Computed values

W4S7Se [Pm], gallium dopant on a tungsten site (site 3 of 4), Ga doping level: 12.5% / LDA / theoretical HOMO-LUMO energy gap ΔE_HL: 0.000 eV
SnSi5Ge6 [P3m1], carbon dopant on a germanium site (site 5 of 6), C doping level: 16.7% / GFN1-xTB (tight binding) / theoretical HOMO-LUMO energy gap ΔE_HL: 0.000 eV
WMoSe4 [Pmma], neutral interstitial tungsten, 24-atom supercell / r²SCAN / theoretical HOMO-LUMO energy gap ΔE_HL: 0.000 eV
RbMo3Te3 [P63/m], Cs substituting for Rb, 1 in 4 / HSE06 / theoretical HOMO-LUMO energy gap ΔE_HL: 0.000 eV